{"compound": "gas-phase reaction PCl2(NEtMe) → PCl2 + NEtMe", "method": "PBE0-D3(BJ)", "remark": "not checked against measurements", "bond dissociation enthalpy (BDE) at 298 K [kJ mol⁻¹]": 288.3, "reaction entropy at 298 K and 1 bar [J/(mol K)]": 191}
{"compound": "TS(WO₂Cl₂ + Si₂H₆ → WO(SiH₃O)(SiH₃)Cl₂, gas-phase addition)", "system": "on the S = 0 spin surface", "method": "ωB97X-D3(BJ)", "d(Si–Si) of the breaking bond [Å]": 2.59, "Mayer bond order of the scissile Si–Si bond": 0.58, "r(W–Si) for the bond being formed [Å]": 2.75, "Mayer bond index for the forming W-Si bond": 0.47, "r(Si–O) for the bond being formed [Å]": 2.05, "Mayer bond index for the forming Si-O bond": 0.45}
{"compound": "bixbyite In2O3", "space_group": "Ia-3", "system": "Ge on In's site next to interstitial F, charge +1, spin 1/2, on the In site with 6 O at a mean 2.18 Å, about C1 symmetry, nucleus: O with 1 Ge at 1.89 Å and 2 In at 2.29 to 2.37 Å, with the most spin", "method": "HSE06", "remark": "a lower, rearranged state exists", "isotropic hyperfine parameter a for ¹⁷O [MHz]": -51.9, "¹⁷O dipolar hyperfine coupling T (A∥ = a_iso + 2T) [MHz]": -125, "¹⁷O quadrupolar coupling constant CQ [MHz]": -11.9, "EFG asymmetry (Vxx − Vyy)/Vzz": 0.50, "Voronoi spin population of the atom [electrons]": 0.811, "spin-up minus spin-down s occupation in the atom's PAW sphere [electrons]": 0.012}
{"compound": "octafluorocyclobutane adsorbed on bare Cu2O(111)", "system": "coverage 0.81 per nm², intact", "method": "r2SCAN+rVV10", "remark": "the surface is metastable, as it has a lower form", "deformation energy of the surface [eV]": 0.02, "ΔE_def of the adsorbate [eV]": 0.01, "interaction energy between the deformed adsorbate and the deformed surface [eV]": -0.54, "nonlocal dispersion contribution to the adsorption energy [eV]": -0.37}
{"compound": "reaction of Si(NH₂)F₂-N(SiH₃)₂ (SiN cluster model) with liquid water to break the Si-N bond", "system": "extra explicit H2O: 3, medium: pure water, mechanism: associative", "method": "ωB97M-V/C-PCM//B3LYP-D4", "remark": "this method missed its lab check", "Gibbs energy ΔG at 25 °C of the third intermediate (an adduct) referenced to infinitely separated reactants [kJ mol⁻¹]": -3.1, "relative Gibbs energy of TS4 (3 H transfers, 25 °C, separated reactants taken as zero) [kJ mol⁻¹]": 37.0, "ΔG_IM4 relative to the sum of the isolated reactants (adduct, T = 25 °C) [kJ mol⁻¹]": -23.3, "G_rel of the 5th TS (Si-N bond scission, T = 25 °C, referenced to separated reactants) [kJ mol⁻¹]": -14.3, "ΔG(separated reactants → product complex) at 25 °C [kJ mol⁻¹]": -55.1}
{"compound": "vacancy of Zr in free-standing monolayer ZrNCl (β)", "method": "r2SCAN+rVV10", "favoured charge state q for EF in the middle of the gap [e]": 0.00}
{"compound": "F-transfer step from adsorbed SiH₂F to the Ir(211) surface, SiH₂F* → SiH₂* + F*", "method": "harmonic transition-state theory on rev-vdW-DF2", "remark": "this method missed its lab check on barriers", "common logarithm of the rate constant of the back reaction in s⁻¹ per site, at 300 °C and unit coverages": 7.7}
{"compound": "M-phase (P21/c) Hf₀.₅Zr₀.₅O₂ (1̄01) film with 8 layers of metal ions and vacuum on both sides", "system": "Hf and Zr on alternate atomic planes, top and bottom surfaces each with 3 O exchanged for 3 NH per 35 Å² cell", "method": "r2SCAN+rVV10", "remark": "not checked against measurements", "effective coordination number in cation layer 1 from the surface, averaged over both faces": 5.8, "effective coordination number in cation layer 2 from the surface, averaged over both faces": 6.7, "effective coordination number in cation layer 3 from the surface, averaged over both faces": 6.8, "effective coordination number in cation layer 4 from the surface, averaged over both faces": 6.7}
{"compound": "Ge–O bond cleavage in Ge(OH)F₂-OGe(OH)₃ (a cluster model of GeO₂) by OH⁻ in aqueous solution", "system": "3 additional explicit water molecules, 1 M etchant, associative mechanism", "method": "ωB97M-V/SMD//B3LYP-D4", "remark": "this method missed its lab check", "electronic energy of the pre-reaction complex with respect to the separated reactants [kJ mol⁻¹]": -133.2, "electronic energy of the Ge–O bond-forming first transition state with respect to the separated reactants [kJ mol⁻¹]": -113.3, "first-intermediate (adduct) electronic energy relative to the free reactants [kJ mol⁻¹]": -111.5, "TS2 electronic energy (H transfer, vs. free reactants) [kJ mol⁻¹]": -102.3, "electronic energy ΔE of intermediate 2 (adduct) referenced to the free reactants [kJ mol⁻¹]": -129.5, "E(TS3) − E(separated reactants) for the step with 2 H transfers [kJ mol⁻¹]": -113.0}
{"compound": "bare (111)-oriented platinum surface", "system": "ordered monolayer of the thiol C6H6S (R-SH → RS* + ½ H2, R = phenyl), 4.28 molecules/nm², 2 per cell", "method": "optB88-vdW on rev-vdW-DF2 geometries", "remark": "this kind of calculation missed its lab check; such changes were mostly too negative; noisy by about 0.05 eV", "change in work function after coating (Δφ) [eV]": -2.18}
{"compound": "the aqueous equilibrium [Al(C6H5O7)(H2O)3] ⇌ [Al(C6H5O7)(OH)(H2O)2]⁻ + H⁺", "system": "ligand, in any protonation state: citrate", "method": "r2SCAN-D4/SMD//B3LYP-D4 with no outer waters and a literature proton hydration energy", "remark": "the same calculation in ωB97M-V/SMD missed its lab check; the method's mean absolute error on like measurements is 4.0 log units", "pKa (25 °C)": 3.7}
{"compound": "a-InGaZnO₄ at a low density of 5.24 g/cm³", "system": "O atom (neighbours Ga at 1.85 Å (which has 3 O), Ga at 1.91 Å (4 O), In at 2.40 Å (5 O); 2.74 Å from the defect) at an O vacancy holding one H (charge 0; as H on metal; the missing O was bonded to 2 Ga and 1 Zn; nearest metals Ga at 1.7 Å, Ga at 1.8 Å, Zn at 3.1 Å, Zn at 3.4 Å and In at 3.8 Å)", "method": "HSE06 on r2SCAN geometries", "remark": "not checked against measurements; a learned potential made the glass; this form is never the stable one in HSE06", "¹⁷O isotropic hyperfine coupling constant [MHz]": -47.6, "smallest-magnitude ¹⁷O A-tensor principal component [MHz]": -34.1, "intermediate-magnitude principal value of the ¹⁷O hyperfine tensor [MHz]": -34.4, "largest-magnitude principal component of the oxygen-17 hyperfine interaction [MHz]": -74.4}